Calculated properties

[r2SCAN] Ti2CuSn in P4/mmm, #123: magnetic moment = 0.0 μB per atom
[r2SCAN] La2Ni16Al in R3m, #160: magnetic moment = 0.3 μB per atom
[r2SCAN+rVV10] Yb2Te5O13 in P-1: magnetic moment = 0.0 μB per atom
[r2SCAN] Ta3MnB7 in Cmcm, #63: magnetic moment = 0.0 μB per atom
[r2SCAN] Hf3FeSn in P21/m, #11: magnetic moment = 0.0 μB per atom
[r2SCAN] Sc2MnFe3 in P63/mmc, #194: magnetic moment = 0.0 μB per atom
[r2SCAN+U] FrCrF4 in P-62m, #189: magnetic moment = 0.0 μB per atom
[r2SCAN+U] Mn3SnO8 in P63mc, #186: magnetic moment = 0.8 μB per atom
[r2SCAN+U] CsCo(SeO4)2 in P-1, #2: magnetic moment = 0.3 μB per atom
[r2SCAN] MoMnRhGe in F-43m, #216: magnetic moment = 0.5 μB per atom
[r2SCAN] YFe2Al2C in P4/mmm, #123: magnetic moment = 0.0 μB per atom
[r2SCAN] Sc2MnAlC in P4/mmm, #123: magnetic moment = 0.0 μB per atom
[r2SCAN] Sc6Zr2Ag in P-62m, #189: magnetic moment = 0.2 μB per atom
[r2SCAN+rVV10] TlGdS2 in R-3m, #166: magnetic moment = 0.0 μB per atom
[r2SCAN] Np2AsN2 in P-3m1: magnetic moment = 1.0 μB per atom
[r2SCAN] Y3MnAu5 in R-3: magnetic moment = 0.0 μB per atom